Within r2SCAN+rVV10, a substrate-free ZrO2 film with a thickness of 8 cation layers, cut parallel to the (011) plane of the polar Pca21 crystal (polar axis c, with 1 × (O replaced by N on the positive face and O replaced by F on the negative face) per 38 Å² cell) (remark: not checked against measurements) is found to have a longitudinal surface stress along the 5.27 Å edge of the surface cell (negative if compressive) of -0.32 N/m, a surface stress perpendicular to the 5.27 Å cell edge (tensile positive) of 4.00 N/m and a magnitude of the surface shear stress along the 5.27 Å cell edge of 0.17 N/m.